Simulation summary

Q: What does GGA-PBE give for rhombohedral Mn2CoGa in R-3m, rhombohedral?
A: The density is 8.13 g/cm³, the energy above competing phases is 48 meV/atom, the cohesive energy is 3.96 eV/atom and the states at Fermi level is 0.45 per eV per atom.

Q: What does r²SCAN give for orthorhombic VTcB in Cmcm, orthorhombic?
A: The density is 8.20 g/cm³, the cohesive energy is 6.30 eV/atom and the states at Fermi level is 0.655 per eV per atom.